DFT results

Formula & Symmetry & Functional & Result \\
\hline
Zr4CN3 & Pm-3m, cubic & r²SCAN & density of states within about 0.2 eV of the Fermi level 0.286 states/eV per atom; shear modulus (Hill average) 166.6 GPa; Young's modulus (Hill average) 411.0 GPa; elastic constant C11 536.4 GPa; elastic constant C12 117.0 GPa; elastic constant C44 142.8 GPa \\
NbZr2CN2 & Immm, orthorhombic & WC & density of states within about 0.2 eV of the Fermi level 0.333 states/eV per atom \\